Computed values

| compound | symmetry | case | experimental value | theory | remark | surface energy σ [J m⁻²] |
|---|---|---|---|---|---|---|
| (010)-oriented ordered Hf₀.₅Zr₀.₅O₂ surface | Pc | 5.3 Å film | - | GGA-PBEsol | doubtful: it includes the strain energy of another functional's geometry | 1.4 |
| CoPt₂Ni intermetallic | Pmmm | (110) slab, 4.4 Å film | - | GGA-PBE | - | 1.7 |
| MgZnSSe | P3m1 | (11-20) surface, 6.1 Å film | - | PET-OMat-S (machine-learned potential) | - | 0.4 |
| (110)-oriented inverse Heusler AlCoCr₂ surface | - | 8.1 Å film | - | GGA-PBEsol | doubtful: it includes the strain energy of another functional's geometry | 2.7 |
| ZnTe (zinc telluride) | F4̄3m | (110) slab, 10.9 Å film | surface energy = 0.56 J/m² ((110) face, fracture energy, fracture experiments) | CHGNet 0.3.0 (machine-learned potential) | - | 0.1 |
| (110)-oriented ordered Hf₀.₅Zr₀.₅N surface | P4/mmm | 4.6 Å film | - | MACE-MPA-0 (machine-learned potential) | - | 1.4 |
| BeHgZnTe₃ (beryllium mercury zinc telluride) | Cm | (010) slab, 4.3 Å film | - | PBE+D3(BJ) | doubtful: it includes the strain energy of another functional's geometry | 0.4 |
| (001)-oriented α-cristobalite GeO₂ surface | - | 14.4 Å film | - | GGA-PBE | doubtful: it includes the strain energy of another functional's geometry | 1.4 |
| β-MoSi2 | P6222 | (0001) surface, 11.0 Å film | - | PET-MAD-S 1.6 (machine-learned potential) | - | 1.9 |
| (001)-oriented ordered PbSe₀.₅Te₀.₅ surface | P1̄ | 14.5 Å film | - | GGA-PBEsol | - | 0.4 |
| (110)-oriented chalcopyrite InCuSe₂ surface | - | 4.1 Å film | - | PET-OMat-S (machine-learned potential) | - | 0.3 |
| InN | F-43m | (110) surface, 3.6 Å film | - | MACE-MPA-0 (machine-learned potential) | - | 1.0 |
| D019 Fe3Ga | P63/mmc | (0001) surface, 6.2 Å film | - | PW91 | doubtful: it includes the strain energy of another functional's geometry | 2.0 |
| (110)-oriented ordered Zr₀.₅Ti₀.₅O₂ surface | C2/m | 7.4 Å film | - | GGA-PBEsol | - | 0.7 |
| (100)-oriented orthorhombic PdSi surface | - | 5.5 Å film | - | SevenNet-0 (machine-learned potential) | - | 1.0 |
| TiMo3N2 | Imm2 | (010) surface, 8.4 Å film | - | GGA-PBEsol | - | 2.2 |
| tetrataenite (FeNi) | - | (101) slab, 12.3 Å film | - | r2SCAN meta-GGA | doubtful: it includes the strain energy of another functional's geometry | 2.3 |
| MnPtTe2 | P-3m1 | (10-10) surface, 3.7 Å film | - | MACE-MPA-0 (machine-learned potential) | - | 0.3 |
| GaSb | I-4m2 | (100) surface, 16.3 Å film | - | GGA-PBEsol | - | 0.5 |
| CrTaO₄ (chromium tantalum oxide) | Pmn2₁ | (100) slab, 7.6 Å film | - | MACE-MPA-0 (machine-learned potential) | - | 1.4 |
| (010)-oriented ordered In₀.₅Ga₀.₅N surface | Cm | 6.8 Å film | - | GGA-PBE | - | 1.3 |
| (0001)-oriented hcp In surface | P6₃/mmc | 7.9 Å film | In (I4/mmm): mean surface energy = 0.63 J/m² (generally measured just below melting point) | GGA-PBEsol | - | 0.4 |
| BaAgBi intermetallic | P6₃/mmc | (112̄0) slab, 4.9 Å film | - | GGA-PBE | doubtful: it includes the strain energy of another functional's geometry | 0.5 |
| (110)-oriented ordered KBr₀.₅I₀.₅ surface | P4/mmm | 5.9 Å film | - | PET-OMAD-S+D3(BJ) (machine-learned potential) | - | 0.3 |
| Li2AgSn2 | I41/amd | (001) surface, 5.0 Å film | - | PET-MAD-S 1.6 (machine-learned potential) | - | 1.0 |
| (110)-oriented bcc Fe surface | Im3̄m | 3.9 Å film | Fe (Im-3m): mean surface energy = 1.95 J/m² | MEAM (force field) | - | 2.3 |
| BTaO4 | I41/amd | (110) surface, 4.4 Å film | - | GGA-PBE | doubtful: it includes the strain energy of another functional's geometry | 1.4 |
| (110)-oriented zinc-blende HgTe surface | - | 11.8 Å film | - | r2SCAN meta-GGA | doubtful: it includes the strain energy of another functional's geometry | 0.2 |
| Sc5InN6 | C2/m | (010) surface, 4.8 Å film | - | PET-OMat-S (machine-learned potential) | - | 2.9 |
| Ba₂Sn intermetallic | Pnma | (010) slab, 8.3 Å film | - | GGA-PBEsol | - | 0.6 |
| NbMnP | Pnma | (010) surface, 3.6 Å film | - | r2SCAN meta-GGA | doubtful: it includes the strain energy of another functional's geometry | 2.3 |
| BaZnF₄ (barium zinc fluoride) | Cmc2₁ | (010) slab, 14.6 Å film | - | r2SCAN+D3(BJ)-ATM | - | 0.4 |